Simulation summary

r²SCAN+rVV10 run on monoclinic B12CdH12 (Cc) finished: electron density of states mass = 5.1 m_e, effective density of conduction states at 300 K = 2.9e+20 per cm³, distance to the next conduction band = 0.00 eV, hole mass = 1.9 m_e, hole density of states mass = 2.4 m_e, effective density of valence states at 300 K = 9.1e+19 per cm³
r²SCAN+rVV10 run on SrMgCl4 (I41/a) finished: electron density of states mass = 0.39 m_e, effective density of conduction states at 300 K = 6.1e+18 per cm³, distance to the next conduction band = 0.96 eV, hole mass = 4.3 m_e, hole density of states mass = 10 m_e, effective density of valence states at 300 K = 8.3e+20 per cm³
DFT (r2SCAN) run on rhombohedral AsCdNTh (R-3m) finished: electron density of states mass = 0.37 m_e, effective density of conduction states at 300 K = 5.6e+18 per cm³, distance to the next conduction band = 1.26 eV, hole mass = 0.59 m_e, hole density of states mass = 1.2 m_e, effective density of valence states at 300 K = 3.4e+19 per cm³
r²SCAN+rVV10 run on monoclinic Na2Sc2Te6Th (C2/m) finished: electron density of states mass = 1.7 m_e, effective density of conduction states at 300 K = 5.5e+19 per cm³, distance to the next conduction band = 0.05 eV, hole mass = 0.58 m_e, hole density of states mass = 0.98 m_e, effective density of valence states at 300 K = 2.4e+19 per cm³
r²SCAN+U run on V3Si2O8 (Pc) finished: electron density of states mass = 17 m_e, effective density of conduction states at 300 K = 1.8e+21 per cm³, distance to the next conduction band of its spin = 0.36 eV, hole mass = 6.6 m_e, hole density of states mass = 12 m_e, effective density of valence states at 300 K = 1e+21 per cm³
r²SCAN+rVV10 run on tetragonal Br5ClCs2Np (I4mm) finished: electron density of states mass = 13 m_e, effective density of conduction states at 300 K = 1.2e+21 per cm³, distance to the next conduction band of its spin = 0.00 eV, hole mass = 22 m_e, hole density of states mass = 13 m_e, effective density of valence states at 300 K = 1.2e+21 per cm³
r²SCAN+rVV10 run on triclinic C12H10CuN6O3 (P-1) finished: electron density of states mass = 19 m_e, effective density of conduction states at 300 K = 2.1e+21 per cm³, distance to the next conduction band of its spin = 0.02 eV, hole mass = 21 m_e, hole density of states mass = 14 m_e, effective density of valence states at 300 K = 1.3e+21 per cm³
DFT (r2SCAN) run on orthorhombic InS6Tb3 (Pnnm) finished: electron density of states mass = 0.66 m_e, effective density of conduction states at 300 K = 1.3e+19 per cm³, distance to the next conduction band = 0.00 eV, hole mass = 1.4 m_e, hole density of states mass = 1.6 m_e, effective density of valence states at 300 K = 5.2e+19 per cm³
r²SCAN+rVV10 run on orthorhombic Ag3CsPr2Te5 (Cmcm) finished: electron density of states mass = 0.61 m_e, effective density of conduction states at 300 K = 1.2e+19 per cm³, distance to the next conduction band = 0.00 eV, hole mass = 0.40 m_e, hole density of states mass = 0.49 m_e, effective density of valence states at 300 K = 8.6e+18 per cm³
r²SCAN+U run on triclinic O9Ra3Ta2Ti (P-1) finished: electron density of states mass = 0.71 m_e, effective density of conduction states at 300 K = 1.5e+19 per cm³, distance to the next conduction band of its spin = 0.38 eV, hole mass = 2.9 m_e, hole density of states mass = 4.6 m_e, effective density of valence states at 300 K = 2.5e+20 per cm³
DFT (r2SCAN) run on cubic Si23Zn (Pm-3n) finished: electron density of states mass = 2.1 m_e, effective density of conduction states at 300 K = 7.6e+19 per cm³, distance to the next conduction band = 0.00 eV, hole mass = 0.62 m_e, hole density of states mass = 1.2 m_e, effective density of valence states at 300 K = 3.4e+19 per cm³
DFT (r2SCAN) run on cubic perovskite GeO3Sr finished: electron density of states mass = 0.18 m_e, effective density of conduction states at 300 K = 2e+18 per cm³, hole mass = 1.7 m_e, hole density of states mass = 4.8 m_e, effective density of valence states at 300 K = 2.6e+20 per cm³, distance to the next valence band = 0.00 eV
DFT (r2SCAN) run on orthorhombic CaO3Pt (Pnma) finished: electron density of states mass = 4.5 m_e, effective density of conduction states at 300 K = 2.4e+20 per cm³, distance to the next conduction band = 0.00 eV, hole mass = 2.5 m_e, hole density of states mass = 4.2 m_e, effective density of valence states at 300 K = 2.1e+20 per cm³
r²SCAN+rVV10 run on RbPaOSe2 (P21/m) finished: electron density of states mass = 22 m_e, effective density of conduction states at 300 K = 2.7e+21 per cm³, distance to the next conduction band = 0.00 eV, hole mass = 4.8 m_e, hole density of states mass = 7.8 m_e, effective density of valence states at 300 K = 5.4e+20 per cm³
DFT (r2SCAN) run on CsGaSiO4 (P63) finished: electron density of states mass = 0.44 m_e, effective density of conduction states at 300 K = 7.3e+18 per cm³, distance to the next conduction band = 1.67 eV, hole mass = 5.9 m_e, hole density of states mass = 11 m_e, effective density of valence states at 300 K = 8.5e+20 per cm³
DFT (r2SCAN) run on SrPdV2O8 (P-3m1) finished: electron density of states mass = 24 m_e, effective density of conduction states at 300 K = 3e+21 per cm³, distance to the next conduction band = 0.00 eV, hole mass = 2.9 m_e, hole density of states mass = 6.1 m_e, effective density of valence states at 300 K = 3.8e+20 per cm³